{"formula": "ordered W0.5Mo0.5Te2", "sg": "Pmmn", "case": "nanosheet, 1 layer", "xc": "HSE06@PBE", "calculated E_gap [eV]": 1.57}
{"formula": "3R-MoS2", "sg": "R3m", "case": "sheet, 4 layers", "xc": "DFT-LDA", "calculated E_gap [eV]": 0.84}
{"formula": "Ti", "case": "(10-10) film, about 13 Å thick, with Nb for the outermost Ti", "xc": "r2SCAN meta-GGA", "calculated E_gap [eV]": 0.00}
{"formula": "C1 Ge4 Si1 Sn4", "sg": "Imm2", "xc": "DFT (PBE)", "calculated E_gap [eV]": 0.00}
{"formula": "Ge2 S5 Sc2", "sg": "P-3m1", "case": "nanosheet, 1 layer", "xc": "GLLB-SC", "calculated E_gap [eV]": 1.70}
{"formula": "Al2AsP", "sg": "Pmc21", "xc": "DFT-LDA", "calculated E_gap [eV]": 1.55}
{"formula": "Hf3 S1 Se5", "case": "nanosheet", "xc": "DFT (PBEsol)", "calculated E_gap [eV]": 0.68}
{"formula": "Br1 Cs3 I2(100) surface", "sg": "Cmmm", "case": "6.3 Å film", "xc": "PBE0@PBE", "calculated E_gap [eV]": 5.03}
{"formula": "Ta2O5", "sg": "Cmmm", "xc": "HSE06@PBE", "calculated E_gap [eV]": 3.98, "experimental value": "Ta2O5 (phase not stated): band gap 4.0 eV (n-type)"}
{"formula": "Nb1 O4 Ti1(100) surface", "sg": "Imm2", "case": "5.9 Å film", "xc": "DFT-LDA", "calculated E_gap [eV]": 0.00}
{"formula": "Na1 Sb1 Se1 Te1(11-20) surface", "sg": "R3m", "case": "4.2 Å film", "xc": "HSE06@PBE", "calculated E_gap [eV]": 2.25}
{"formula": "rock-salt hafnium mononitride(001) surface", "case": "6.8 Å film", "xc": "WC+SOC", "calculated E_gap [eV]": 0.00, "experimental value": "bulk HfN (Fm-3m): band gap 0 eV (a metal, no gap)"}
{"formula": "W4Te3SSe4", "sg": "Pm", "xc": "DFT-LDA", "calculated E_gap [eV]": 0.83}
{"formula": "Ge1 Pd1 Pt1 Si1(100) surface", "sg": "Pmn21", "case": "7.2 Å film", "xc": "DFT (PBE)", "calculated E_gap [eV]": 0.00}
{"formula": "GaBi", "case": "(110) film, about 9 Å thick, with Sb for the outermost Bi", "xc": "DFT (PBE)", "calculated E_gap [eV]": 0.27}
{"formula": "Al1 Lu1 N3 Sc1(010) surface", "sg": "Imm2", "case": "9.0 Å film", "xc": "HSE06 hybrid DFT", "calculated E_gap [eV]": 1.82}